1. enstatite (MgSiO₃): a fit to the RPA's screening (on r2SCAN's bands) inverse screening length 1.43 Å⁻¹
2. MgSnF₄ (magnesium tin fluoride) (C2): G0W0 with spin-orbit coupling theoretical band gap 6.27 eV
3. Rb₂WSe₄ (rubidium tungsten selenide) (Pnma): DFT (r2SCAN) electronic dielectric permittivity ε_el (r2SCAN meta-GGA) 4.67
4. intermetallic Sc₃TiNi₄ (P4/mmm): DFT (r2SCAN) atomic volume 15.1 Å³/atom